First-principles data

At the LDA level, a neutral zinc-site vacancy (V_Zn) in CdZnO2 [Cm] (+3% biaxial strain in the (10-10) plane of the ordered structure, 36-atom supercell, referenced to the pure elements) (remark: doubtful: it includes the strain energy of another functional's geometry) shows an E_form of 5.56 eV. According to r2SCAN, a neutral hafnium-site vacancy (V_Hf) in Hf2ZrTiO8 [I-42m] (24-atom supercell, elemental reference states) has an E_form of 16.61 eV. At the PBE+D3 level, a neutral rubidium-site vacancy (V_Rb) in CsRbTeBr6 [F-43m] (36-atom supercell, elemental reference states) (remark: doubtful: it includes the strain energy of another functional's geometry) shows an E_form of 5.31 eV. At the PBE+D3(BJ) level, a neutral Br vacancy in K5Cl3Br2 [C2/m] (30-atom cell, from the pure elements) (remark: doubtful: it includes the strain energy of another functional's geometry) shows an E_form of 4.60 eV. At the rev-vdW-DF2 level, a neutral Ru vacancy (site 3 of 3) in Ru5Pt [P-6m2] (under +1.5% of biaxial strain in the (0001) plane, 24-atom cell, Ru-rich) (remark: doubtful: it includes the strain energy of another functional's geometry) shows an E_form of 3.37 eV. At the PBE level, a neutral selenium-site vacancy (V_Se) in HfSiSe [P4/nmm] (24-atom supercell, elemental reference states) shows an E_form of 3.63 eV. According to PBEsol, a neutral bromine-site vacancy (V_Br) (4-fold site) in RbAuIBr2 [P-1] (30-atom supercell, elemental reference states) has an E_form of 1.31 eV. According to MACE-MPA-0 (machine-learned potential), a neutral C interstitial in Sr2TiNbO6 [P4/mmm] (30-atom cell, from the pure elements) has an E_form of 4.31 eV. According to PBE, a neutral Y vacancy (site 2 of 3) in La2Y3LuO9 [Cm] (30-atom cell, from the pure elements) has an E_form of 12.25 eV. At the RPBE level, a neutral titanium antisite on the manganese site (Ti_Mn) in Ti2MnCo [Fm-3m] (32-atom supercell, elemental reference states) (remark: doubtful: it includes the strain energy of another functional's geometry) shows an E_form of 2.02 eV. At the PBE level, a neutral oxygen interstitial (O_i) in Ba2CuO2Cl [R-3m] (24-atom supercell, elemental reference states) (remark: doubtful: it includes the strain energy of another functional's geometry) shows an E_form of -0.61 eV. At the SevenNet-l3i5 (machine-learned potential) level, a neutral gold-site vacancy (V_Au) in Ca2AuAgSb4 [P-4m2] (32-atom supercell, elemental reference states) (remark: doubtful: it relaxed to a cell whose proportions differ from the given one's by over 8%) shows an E_form of 1.04 eV.